Computed values

CuCsSe (Cmcm), neutral Cs self-interstitial, 36-atom cell, from the pure elements; r2SCAN+D4 (remark: doubtful: it includes the strain energy of another functional's geometry); defect formation energy 0.93 eV
Rh2Pt7 (P-31m), neutral Rh vacancy, 27-atom cell, Rh-rich; HSE (remark: doubtful: it includes the strain energy of another functional's geometry); defect formation energy 0.75 eV